Within r2SCAN ΔSCF on r2SCAN+rVV10 geometries, a surface O atom (bonded to 2 Hf, and to Ga of the adsorbate; level with the adsorbate-free surface's top heavy atom) beside intact adsorbed GaMe3 on pristine monoclinic HfO₂(1̄11) (coverage 0.76 per nm²) (remark: its lab check passed, but had no case like this) is found to have an O 1s core-level binding energy (CLBE, from the surface's pre-adsorption vacuum level, aligned to one measured peak) of 534.90 eV, a XPS chemical shift of O 1s from the substrate component of -0.59 eV, an O 1s XPS shift due to initial-state effects, measured from the substrate's own peak of -0.77 eV and a relaxation contribution to the O 1s chemical shift with respect to the substrate peak of 0.18 eV.
Within PBEsol ΔSCF on r2SCAN+rVV10 geometries, an O atom (in ClMoO2; bonded to Mo, and to Ga of the surface) of reacted MoO2Cl2 (split into ClMoO2 (on Ga and O) and Cl (on Zn)) on bare a-InGaZnO₄ (coverage 0.86 per nm²) (remark: its lab check passed, but had no case like this; one small patch, and a learned potential made the glass; other products may be lower) is found to have an O 1s core-level binding energy (CLBE, from the surface's pre-adsorption vacuum level, aligned to one measured peak) of 538.01 eV and a XPS chemical shift of O 1s from the substrate component of 1.92 eV.